Formula; Symmetry; Functional; Signed distance to the hull of all other phases (positive above) [meV per atom]
Zr3La2O9; P-1, #2; DFT-r2SCAN; 30